First-principles data

Pt7Ni (space group Fm-3m) (+2% biaxial strain in the (001) plane) was studied in DFT (PBEsol), where its calculated E_gap equals 0.0 eV.
Within r2SCAN meta-GGA, the potassium magnesium cadmium antimonide K2MgCdSb2 (space group P-4m2, no. 115) is found to have a frequency of the lowest Γ-point optical mode (negative values denote imaginary frequencies) of 59.89 cm-1, a lattice thermal conductivity (κ_xx + κ_yy + κ_zz)/3 at room temperature of 2.062 W/m·K, a basal-plane (⊥ c) lattice thermal conductivity at room temperature of 2.594 W/m·K, a c-axis component of the lattice thermal conductivity tensor at room temperature of 0.999 W/m·K and a κ_l,avg (300 K, no isotope scattering) of 2.083 W/m·K.
zinc-blende HgSe (space group F-43m) (+2% biaxial strain in the (110) plane) was studied in BEEF-vdW, where its E_strained − E_unstrained equals 4.430 meV per atom and its average of the two in-plane principal stresses (tension taken as positive) equals 1.132 GPa.
the Mg-In-Sn compound Mg6InSn (space group P-6m2, no. 187) was studied in r2SCAN meta-GGA, where its calculated E_gap equals 0.0 eV.
the hafnium titanium selenide HfTiSe4 (space group P2/m, no. 10) (+2% biaxial strain in (100), no Poisson relaxation) was studied in optB88-vdW, where its E_strained − E_unstrained equals 7.823 meV per atom and its average of the two in-plane principal stresses (tension taken as positive) equals 2.560 GPa.
GaGeNb2Sb2 (space group P-4m2, no. 115) was studied in rev-vdW-DF2 (remark: without LO-TO splitting), where its highest-frequency Γ mode without LO–TO splitting equals 228 cm-1.
Within LAK, the tungsten molybdenum vanadium carbide WMo2VC4 (space group Pmm2, no. 25) (remark: doubtful: it includes the strain energy of another functional's geometry) is found to have a ΔE_f of -0.1 eV per atom.
Within WC, the barium strontium tungsten oxide BaSrW2O8 (space group I-4, no. 82) is found to have a calculated E_gap of 4.4 eV.